Crystal, Symmetry, Theory, Result
Cs₂NaLiSe₂, "Ibam, No. 72", r2SCAN+rVV10, closest Li–Se contact distance 2.72 Å; closest Na–Se contact distance 2.89 Å; closest Cs–Se contact distance 3.55 Å
Sc4TiZn5, P4/mmm, r2SCAN, closest Ti–Zn contact distance 2.75 Å; closest Sc–Zn contact distance 2.87 Å